Calculated properties

formula; symmetry; system; functional; remark; result
CoAl; Pm-3m; in shear on (110) along [1-11], other stresses relaxed; RPBE; -; "true shear stress (at 1.4% shear strain) 1.20 GPa; true shear stress (at 3.5% shear strain) 2.89 GPa; true shear stress (at 7% shear strain) 5.35 GPa; true shear stress (at 10.5% shear strain) 7.53 GPa; true shear stress (at 14% shear strain) 9.39 GPa; true shear stress (at 17.5% shear strain) 10.7 GPa"
freestanding (001)-oriented monoclinic HfO₂ (P21/c) thin film with a thickness of 6 cation layers; -; 2 × 1 lateral supercell, no passivation, Ta_Hf ×1 and N_O ×1 per 53 Å² cell, dopants in the outermost cation plane; PBEsol on r²SCAN+rVV10 geometries; not checked against measurements; "solution energy (taking up monoclinic TaON and giving off monoclinic HfO2) -0.085 eV per Ta; change on doping in the vacuum-level step (face near the dopants minus far face) -0.39 eV"
product complex of the vapor-phase ligand redistribution SiBr₃CH₃ + Al(CH₃)₃ → SiBr₂(CH₃)₂ + Al(CH₃)₂Br; -; spin multiplicity 1; PBE0-D3(BJ)//ωB97X-D3(BJ); not checked against measurements; enthalpy at 298 K relative to the separated reactants -141.8 kJ/mol
gaseous BCl3(NMe3); -; name: trichloro(trimethylamine)boron; G0W0@ωB97X-D3(BJ)//ωB97X-D3(BJ); -; "binding energy of occupied level 1 (counted from the highest, with levels of like energy grouped) 10.4 eV; binding energy of occupied level 2 (counted from the highest, with levels of like energy grouped) 10.7 eV; binding energy of occupied level 3 (counted from the highest, with levels of like energy grouped) 11.4 eV; binding energy of occupied level 4 (counted from the highest, with levels of like energy grouped) 11.5 eV; binding energy of occupied level 5 (counted from the highest, with levels of like energy grouped) 13.5 eV; binding energy of occupied level 6 (counted from the highest, with levels of like energy grouped) 13.6 eV"
3C-SiC; F-43m; Cu on Si's site, 3C polytype, charge +1, spin 1, about C3v symmetry, nucleus: C with 4 Si at 1.89 Å, 4.73 Å from the atom with the most spin, mean of 3 alike; DFT-HSE06; -; "isotropic ¹³C hyperfine coupling a 3.71 MHz; axial ¹³C hyperfine coupling b (A∥ = a + 2b) 1.62 MHz; net spin on the atom (in its Voronoi cell) 0.027 electrons; net s spin on the atom (in its PAW sphere) 0.002 electrons; net p spin on the atom (in its PAW sphere) 0.016 electrons"
AlTa₂C; P6₃/mmc; Ni substitutional on Ta; DFT-r2SCAN; -; "magnetic moment of Ni 0 μB; relaxation volume -3.6 Å³; shortest Ni-C distance 2.13 Å"
amorphous In-Ga-O with In:Ga = 1:1; -; "Ga atom (bonded to 4 O; 3.51 Å from the defect) at an O vacancy with one H 2.4 Å away (charge -1; as H on metal; the missing O was bonded to 1 In and 2 Ga; the metals nearest to the vacant site are Ga at 1.3 Å, In at 1.9 Å, Ga at 2.2 Å, Ga at 3.6 Å and In at 3.6 Å)"; LAK on r²SCAN geometries; "such values missed their lab check; a learned potential made the glass; metals trap two of the electrons, and in HSE06 such forms are almost never as stable as charge +1"; quadrupole coupling C_Q of ⁷¹Ga 33.0 MHz
near-interface oxygen vacancy in a-HfO₂/a-InGa₃Zn₂O₈; -; depth in a-HfO₂ = 2.0 Å, relative to interface 1; HISS; "one site in one model; one charge is only metastable; includes a wider rearrangement of the stack; a lower structure may be missing; the same calculation in HSE06 missed its lab check"; "transition level above valence band of amorphous InGa3Zn2O8 (+2/+1) 7.10 eV; transition level above valence band of amorphous InGa3Zn2O8 (+2/0) 5.95 eV"
amorphous Ga-Zn-O with Ga:Zn = 5:1; -; "O atom (bonded to 2 Ga; 3.95 Å from the defect) at an O vacancy (charge +2; the missing O was bonded to 3 Ga and 1 Zn; nearest metals Zn at 2.3 Å, Ga at 2.4 Å, Ga at 2.5 Å, Ga at 2.6 Å and Ga at 3.2 Å)"; DFT-r2SCAN; "not checked against measurements; a learned potential made the glass; includes a lasting rearrangement of the glass; without the cell's charged background, about 0.2 eV higher per unit of positive charge; with the core hole its sign may differ"; "initial-state O 1s binding-energy shift (relative to its element's mean in the defect-free film) -0.82 eV; initial-state O 1s binding-energy shift (relative to the same atom without the defect) 0.09 eV"
amorphous Ga-Zn oxide (Ga:Zn = 2:1); -; "Zn atom (bonded to 4 O; 3.34 Å from the defect) at interstitial H (charge -1; as H on metal; nearest metals Zn at 1.6 Å, Ga at 1.8 Å, Ga at 2.9 Å, Zn at 3.1 Å and Zn at 3.2 Å)"; DFT-r2SCAN; "such values missed their lab check; a learned potential made the glass; usually not the lowest form at this charge"; "quadrupole coupling C_Q of ⁶⁷Zn -29.5 MHz; field-gradient asymmetry η 0.89"
glassy SiO₂ of low density; -; reaction Si-O + NH3 → Si-NH2 + H-O of one molecule with one Si-O bond, at one 1.63 Å bond picked for a low transition state and for a low product, with the attacked Si bonded to 4 O, and the leaving O to 2 Si at an angle of 160° to the bond, before the molecule comes; r²SCAN+rVV10; the glass is a bond-switching model; "Bader charge of the attacked Si 3.26 e; Bader charge of the leaving O -1.64 e"
aluminium arsenide; F4̄3m; interstitial Cu atom at the Al-type core of a perfect 60-degree dislocation, Burgers vector 1/2⟨110⟩, line along ⟨110⟩, glide plane (111), core structure: glide set, with a 5/7 ring and a single period, one defect per 16.1 Å of line; DFT-r2SCAN; "this method missed its lab check in Si; includes the potential of a charged line, which depends on the cell"; "binding energy to the dislocation (positive if they attract, Fermi level at mid-gap, charge -1 at the core and +1 in the bulk) 0.74 eV; binding energy to the dislocation (positive if they attract, charge +1) 0.34 eV; binding energy to the dislocation (positive if they attract, charge -1) 2.53 eV"